Calculated properties

DFT (PBEsol) gives the (0001) face of hexagonal K$_{3}$Bi in P6$_{3}$/mmc (5.4 Å film) a conduction band minimum below the vacuum level of 2.0 eV.
HSE12 predicts that the (11-20) face of Mn1 O6 Sr1 Te1 in P312 (5.1 Å film) has a conduction band minimum below the vacuum level of 4.5 eV.